{"compound": "oxygen vacancy in amorphous In–Ga–Zn–O (In:Ga:Zn = 1:2:1)", "system": "mean over samples", "method": "r²SCAN + transition-state theory", "remark": "a learned potential made the glass; not checked against measurements", "activation energy of the defect's diffusivity at charge +2, 100 to 400 °C [eV]": 1.53}
{"compound": "hydrogen interstitial (H_i) in a-In-Ga-Zn-O with In:Ga:Zn = 10:1:1", "system": "S2 (177-atom structural model)", "method": "DD-PBE0 + transition-state theory with r²SCAN prefactors", "remark": "a learned potential made the glass; the activation energy is too high, to judge by measurements", "activation energy of the defect's diffusivity at charge +1, 100 to 400 °C [eV]": 1.64, "lg(D0 / cm² s⁻¹), charge state +1, Arrhenius fit over 100–400 °C": 0.4}